DFT results

## Rh3ZnAl2 in P4/mmm
HSE06, intrinsic part, bands filled at 300 K results
intrinsic spin Hall conductivity calculated with HSE06: 164 ħ/e S/cm
σSH (HSE06, spin ∥ spin current): 24 ħ/e S/cm

## SrAs₂ in #139
r²SCAN+rVV10 results
spectral width of the hyperbolic region: 3.07 eV
C* (CIE L*C*h): 6
lightness in CIE L*a*b* colour space: 86
a* value: -2
b* value: 6
lowest plasma energy Ep over electric-field directions: 1.84 eV

## Th₃AlC in #221
r²SCAN results
volume per atom: 25.8 Å³ per atom

## AlVO₄ in #13
r²SCAN+rVV10 results
remark: without LO-TO splitting
highest phonon wavenumber at q = 0 (without LO–TO splitting): 863 cm-1